formula & symmetry & method & remark & average electron effective mass [m_e] \\
\hline
Cs3VO2S2 & Imm2 & HISS & - & 1.62 \\
Sc2S2BrI & Pmm2 & rVV10 & doubtful & 1.87 \\